Compound	Case	Method	Remark	Substituent–host NN distance in the slab [Å]
ScPd7Ge2	(100) film, about 8 Å thick (on the ordered crystal's own axes), with Ni for the outermost Pd	PBEsol	doubtful: the cells may differ in a second way, such as a distortion that only some of them made, so their differences needn't come from the stated change	2.353
Mn1 Rh1 Te1	(110) thin film, around 11 Å in thickness, indices relative to the ordered structure's axes, outermost Mn exchanged for Ni	PBEsol	doubtful: a label or description may not fit the structure that was computed	2.616
Ca1 Ru1 Sn1	(100) thin film, around 9 Å in thickness, indices relative to the ordered structure's axes, outermost Ca exchanged for Cd	PBEsol	doubtful: a label or description may not fit the structure that was computed	2.779
Ag2 Ga2 Mg1 Sr1	(10-10) thin film, ca. 12 Å thick, outermost silver exchanged for gold	PBEsol	doubtful	2.492
Ir2 La5 Zn5	(100) thin film, around 12 Å in thickness, indices relative to the ordered structure's axes, outermost La exchanged for Nd	PBEsol	doubtful: the cells may differ in a second way, such as a distortion that only some of them made, so their differences needn't come from the stated change	2.847
ZrAu2Al2	(100) film, about 8 Å thick, with Ga for the outermost Al	PBEsol	doubtful: the cells may differ in a second way, such as a distortion that only some of them made, so their differences needn't come from the stated change	2.599